La4AgZn in P4/mmm by r2SCAN → states at the Fermi level per eV per atom of its element (La 5d) 0.93, states at the Fermi level per eV per atom of its element (La 4f) 0.10, states at the Fermi level per eV per atom of its element (Ag 4d) 0.071, states at the Fermi level per eV per atom of its element (Zn 3d) 0.013
Pt4AlSi in P4/mmm by r2SCAN → states at the Fermi level per eV per atom of its element (Pt 5d) 0.081, states at the Fermi level per eV per atom of its element (Al 3p) 0.11, states at the Fermi level per eV per atom of its element (Si 3p) 0.16